Simulation summary

LaAu2Ge2 [I4/mmm], Ag substituting for Au, 1 in 10 by HSE => DOS within ~0.4 eV of E<sub>F</sub> 0.223 states/eV per atom
tetragonal Mg1 Sn1 Ti2 [No. 123] by WC => DOS within ~0.4 eV of E<sub>F</sub> 1.046 states/eV per atom
tetragonal Au3 Mn1 Pd12 [No. 123], neutral vacant gold site (Va<sub>Au</sub>) (site 2 of 2), 32-atom cell by r²SCAN => DOS within ~0.4 eV of E<sub>F</sub> 1.002 states/eV per atom, spin polarisation of the electronic states near the Fermi level -12.50 %, maximum local spin moment 4.309 μ_B
monoclinic Al2 Co2 Ni2 Ta1 Ti1 [No. 8] by BEEF-vdW => DOS within ~0.4 eV of E<sub>F</sub> 0.670 states/eV per atom
tetragonal Bi1 La14 Mg1 [No. 123], neutral vacant lanthanum site (Va<sub>La</sub>) (site 4 of 5), 32-atom cell by r²SCAN => DOS within ~0.4 eV of E<sub>F</sub> 1.429 states/eV per atom
ZrTe [P-6m2] by r2SCAN+rVV10 => DOS within ~0.4 eV of E<sub>F</sub> 0.214 states/eV per atom
Cu2SiTe4 [I-42m], neutral Si vacancy, 35-atom cell by GGA-PBEsol => DOS within ~0.4 eV of E<sub>F</sub> 0.603 states/eV per atom
rhombohedral Au1 Co3 Sb12 [No. 148], neutral vacant antimony site (Va<sub>Sb</sub>) (next to 2 Co), 32-atom cell by r2SCAN+rVV10 => DOS within ~0.4 eV of E<sub>F</sub> 0.340 states/eV per atom